DFT results

r²SCAN ΔSCF on r²SCAN+rVV10 geometries predicts that a Ru atom (in C14H17Ru; bonded to 10 C) of the adsorbed product of the step Ru(EtCp)2 → C14H17Ru* + H* (Ru(EtCp)2 dissociates at a C-H bond of an ethyl's CH3) on clean Ru(0001) surface (at a coverage of 0.99/nm²) (remark: its lab check passed, but had no case like this; the product may have lower forms; a charge-transfer final state, so the main line may lie higher; less sure for a transition metal in a compound) has a Ru 3d5/2 core-level binding energy relative to EF (calibrated against one experimental peak) of 280.44 eV, a ΔBE(Ru 3d5/2) vs. the substrate peak of 0.44 eV and a final-state contribution to the Ru 3d5/2 core-level shift relative to the substrate peak of 0.84 eV.